Computed values

1. AlCr$_2$O$_6$Sb in No. 146: HSE06 heat of formation -2.06 eV/atom